Calculated properties

Q: What does r2SCAN+rVV10, for the best-conducting or the mean polarisation give for NaCuSeF (P4/nmm)?
A: The lowest plasmon energy ħω_p (highest-conductivity or averaged polarization) is 1.39 eV.

Task: estimate the DFT-r2SCAN result for LiMo3N4 (Pbcm).
Answer: density 7.51 g cm⁻³, energy relative to competing phases 1 meV/atom, crystal binding energy relative to isolated atoms 5.43 eV/atom and DOS at EF 0.05 per eV per atom

Task: estimate the DFT-r2SCAN result for YIrTeS2 (Pnma).
Answer: E_f -1.2 eV/atom

Q: What does Boltzmann equation in r2SCAN give for ZnInAl3As4Se (R3m) (temperature: 300)?
A: The κl,avg at T = 300 K (r²SCAN) is 16.4 W m⁻¹ K⁻¹, the lattice thermal conductivity along the least conductive direction at 300 K (BTE, r2SCAN) is 9.86 W m⁻¹ K⁻¹, the ratio of largest to smallest principal lattice thermal conductivity at 300 K from the phonon Boltzmann equation at the r²SCAN level is 1.99, the mean relative phonon linewidth at 300 K (BTE, r2SCAN) is 0.78 % and the r2SCAN BTE coherent share of κ_lat at 300 K is 0.59 %.

Q: What does DFT-r2SCAN give for the (11-20) surface of WC-type VN (P-6m2)?
A: The surface energy γ is 3.6 J/m^2.

Task: estimate the DFT-r2SCAN result for BaCaN4 (C2/m).
Answer: current spin polarization (I_maj − I_min)/(I_maj + I_min) 0.00 %, minimum plasma energy ħω_p over all directions 0.34 eV, largest principal plasma frequency 0.83 eV, electron mean free path–resistivity product λρ_0 324.7 10⁻¹⁶ Ω m², product of bulk resistivity and mean free path along the most favourable axis 198.7 10⁻¹⁶ Ω m² and (ρλ)_max (worst axis) 694.6 10⁻¹⁶ Ω m²

Q: What does ensemble Monte Carlo (on r2SCAN's valleys corrected by HSE06) give for ordered Ge0.5Si0.5S2 (I-4) (bands: hse06, direction: fastest, kelvin: 300, field: 20, length: 50)?
A: The Monte Carlo electron mobility along the field is 71 cm² V⁻¹ s⁻¹.

Task: estimate the DFT-r2SCAN result for TaWNi2B2 (Pmn21).
Answer: B0 313 GPa